DFT results

formula; space group; system; method; result
CaCu4In8; C2/m; neutral V_In defect (site 2 of 4), 26-atom supercell; hybrid DFT (HSE06); DOS near E_F (about ±0.4 eV) 0.283 states/eV per atom
AlB2-type VB2; P6/mmm; W_V defect, 12.5% W substitution; optB88-vdW; DOS near E_F (about ±0.4 eV) 0.408 states/eV per atom
MgCd5Hg2Te8; Pm; neutral Te vacancy (site 5 of 8), 32-atom cell; hybrid DFT (HSE06); DOS near E_F (about ±0.4 eV) 0.091 states/eV per atom
HfZrN2; P-6m2; C_N defect, 5.56% C substitution; DFT (PBEsol); DOS near E_F (about ±0.4 eV) 0.254 states/eV per atom
Y6C2PS3; C2/m; -; DFT (PBEsol); "DOS near E_F (about ±0.4 eV) 0.165 states/eV per atom; VRH shear modulus G 74.26 GPa; E_Hill 180.3 GPa; Poisson's ratio from the Hill-averaged bulk and shear moduli 0.214; longitudinal wave velocity of the polycrystalline aggregate 6.458 km/s; shear sound speed (polycrystalline) 3.895 km/s"
A15 Nb3Ir; -; Cu_Nb defect, substitution level 1/24; DFT (r2SCAN); DOS near E_F (about ±0.4 eV) 0.679 states/eV per atom
MoCo3Si3Ge; P1; -; DFT (r2SCAN); "DOS near E_F (about ±0.4 eV) 0.723 states/eV per atom; enthalpy of mixing ΔH_mix from the R3 end members MoCo3Si4 and MoCo3Ge4 26.95 meV atom⁻¹"
YHf2Rh3; P4/mmm; -; HLE17; DOS near E_F (about ±0.4 eV) 0.784 states/eV per atom
Ti2WNb2C5; R3m; neutral V_C defect (next to 6 Nb), 40-atom supercell; hybrid DFT (HSE06); DOS near E_F (about ±0.4 eV) 0.241 states/eV per atom
AgInSe2; R-3m; Bi_Se defect, substitution level 1/26; DFT (r2SCAN); DOS near E_F (about ±0.4 eV) 0.271 states/eV per atom
HfPo(11-20) surface; P63/mmc; 9.3-Å-thick slab; WC; DOS near E_F (about ±0.4 eV) 0.621 states/eV per atom
WRuGe2; Fm-3m; neutral Ru vacancy, 32-atom cell; hybrid DFT (HSE06); DOS near E_F (about ±0.4 eV) 0.813 states/eV per atom
Ti3Pd4; R-3; Cu_Pd defect (8-fold site), substitution level 1/16; DFT (PBEsol); DOS near E_F (about ±0.4 eV) 1.065 states/eV per atom
Sc5GeS5; C2/m; N substituting for S (site 2 of 3), 1 in 20; hybrid DFT (HSE06); DOS near E_F (about ±0.4 eV) 0.161 states/eV per atom
TiTaNb2Co8; P-4m2; -; DFT (PBEsol); "DOS near E_F (about ±0.4 eV) 1.450 states/eV per atom; spin polarization ratio near the Fermi energy -7.16 %; largest on-site spin moment 0.284 Bohr magnetons"
enargite-type Cu3SbS4; -; As_Sb defect, substitution level 1/4; hybrid DFT (HSE06); DOS near E_F (about ±0.4 eV) 0.018 states/eV per atom